TiNi6Ge6 (space group P6/mmm, #191)
functional: MACE-MPA-0 (machine-learned potential)
ΔEf: -0.34 eV/atom

MnNi2Al3 (space group P4/mmm, #123)
functional: SevenNet-l3i5 (machine-learned potential)
remark: not the ground state
ΔEf: -0.57 eV/atom

TiW2CrN4 (space group P3m1, #156), P3m1-type order, 4% pairs of dissimilar atoms
functional: PET-OMat-S (machine-learned potential)
ΔEf: -0.66 eV/atom

quaternary Heusler CrFeCoGe
functional: DFT-r2SCAN
ΔEf: 0.06 eV/atom

Mo2WN (space group P63/mmc, #194)
functional: DFT-r2SCAN
remark: doubtful: it includes the strain energy of another functional's geometry
ΔEf: 0.01 eV/atom

LuScGa2O6 (space group P-3)
functional: DFT-PBEsol
ΔEf: -2.82 eV/atom

Pd4HgO8 (space group R-3m, #166)
functional: DFT (LDA)
remark: doubtful: it includes the strain energy of another functional's geometry
ΔEf: -0.64 eV/atom

MgSiCl6 (space group R-3)
functional: r²SCAN-L
ΔEf: -1.37 eV/atom

NiAgRu6 (space group P2/m, #10)
functional: MACE-MPA-0 (machine-learned potential)
ΔEf: 0.24 eV/atom

NbCr5Mo6 (space group Immm, #71)
functional: PET-OMat-S (machine-learned potential)
ΔEf: 0.07 eV/atom

Al4NbC5 (space group I4/m, #87)
functional: DFT-r2SCAN
ΔEf: 0.20 eV/atom

LaCoGe3 (space group I4mm)
functional: DFT-HSE06
ΔEf: -0.53 eV/atom

NaBaAgHfS4 (space group P-421m, #113)
functional: MACE-MPA-0 (machine-learned potential)
ΔEf: -1.33 eV/atom

KHCl2 (space group P21/m, #11)
functional: TM
remark: doubtful: it includes the strain energy of another functional's geometry
ΔEf: -1.30 eV/atom

Ti2Mg3Al3 (space group Pmmm, #47)
functional: mBEEF
remark: doubtful: it includes the strain energy of another functional's geometry
ΔEf: -0.17 eV/atom

Cd3GeO (space group Pm-3m)
functional: DFT-r2SCAN
ΔEf: -0.11 eV/atom

OsSbP (space group Pmn21, #31)
functional: DFT-r2SCAN
ΔEf: -0.29 eV/atom

MgZnGe (space group P63/mmc, #194)
functional: r²SCAN+SOC
ΔEf: -0.07 eV/atom

WPt5 (space group Amm2, #38)
functional: DFT (LDA)
remark: doubtful: it includes the strain energy of another functional's geometry
ΔEf: -0.14 eV/atom

WPtS3Se (space group P3m1, #156)
functional: DFT (LDA)
remark: doubtful: it includes the strain energy of another functional's geometry
ΔEf: -0.48 eV/atom

NaGaCl3Br (space group Cc, #9)
functional: DFT-PBEsol
ΔEf: -1.38 eV/atom

TiRhAgAl (space group I-4m2, #119)
functional: r²SCAN-L
ΔEf: -0.32 eV/atom

V3O (space group I-42m, #121)
functional: DFT-HSE06
remark: doubtful: it includes the strain energy of another functional's geometry
ΔEf: -0.65 eV/atom

AgIn (space group Pm-3m, #221)
functional: DFT (LDA)
ΔEf: 0.04 eV/atom

Ba5Pt2Sn (space group I4/mcm, #140)
functional: DFT-r2SCAN
ΔEf: -0.76 eV/atom

Ca4P2BrCl (space group I-4, #82)
functional: DFT-r2SCAN
ΔEf: -1.55 eV/atom

Pb4SnSe3Te2 (space group R-3m, #166)
functional: DFT-PBEsol
ΔEf: -0.45 eV/atom

Ag6SbNbS8 (space group P-4m2, #115)
functional: DFT-HSE06
ΔEf: -0.33 eV/atom

Ga3Al5N7Sb (space group P3m1, #156)
functional: PET-OMat-S (machine-learned potential)
ΔEf: -0.95 eV/atom

Hf4FeIr3 (space group I4/mmm, #139)
functional: DFT-PBEsol
ΔEf: -0.74 eV/atom

Ti6IrS2 (space group P-62m, #189)
functional: PET-OMat-S (machine-learned potential)
ΔEf: -0.82 eV/atom

Ti5Ni4Al (space group P4/mmm, #123)
functional: r²SCAN+rVV10
ΔEf: -0.35 eV/atom